DFT results

## InNbHf2 in P4/mmm, temperature: 300
PET-MAD, anharmonic (SCPH), static frequency at 300 K, on a structure that the potential relaxed and DFT didn't results
static SCPH frequency of the lowest zone-center optical mode at 300 K using an MLIP: 91 1/cm

## CuNaGe in I4/mmm, temperature: 300
PET-OMAD, anharmonic (SCPH), static frequency at 300 K, on a structure that the potential relaxed and DFT didn't results
static SCPH frequency of the lowest zone-center optical mode at 300 K using an MLIP: 73 1/cm